Calculated properties

- Sn2NiF6, 2D slab: r2SCAN+rVV10 ionization potential 7.0 eV